DFT results

Q: What does r2SCAN give for hexagonal K-Co-In compound KCo$_{2}$In$_{9}$ (space group P6/mmm)?
A: The ⟨V$_{Bader}$⟩(K) is 22.9 Å³, the ⟨V$_{Bader}$⟩(Co) is 15.4 Å³ and the ⟨V$_{Bader}$⟩(In) is 25.2 Å³.

Q: What does r2SCAN+SOC give for AuInO2 (space group P63/mmc)?
A: The magnitude of the valence-band spin splitting is 0.00 meV, the k-linear spin-splitting coefficient of the valence band is 0.00 eV Å, the conduction-electron spin splitting is 0.00 meV and the spin-splitting coefficient α for conduction electrons is 0.00 eV Å.

Task: estimate the r2SCAN+rVV10 result for triclinic C$_{11}$H$_{9}$BrCl$_{2}$O$_{2}$ (space group P$\bar{1}$).
Answer: ⟨V$_{Bader}$⟩(C) 9.5 Å³, ⟨V$_{Bader}$⟩(H) 5.9 Å³, ⟨V$_{Bader}$⟩(O) 15.9 Å³, ⟨V$_{Bader}$⟩(Br) 36.1 Å³ and ⟨V$_{Bader}$⟩(Cl) 29.4 Å³

Q: What does r2SCAN+U give for monoclinic CsK$_{2}$Mn$_{3}$(P$_{2}$O$_{7}$)$_{2}$Cl (space group P2/c)?
A: The C46 is -2.7 GPa.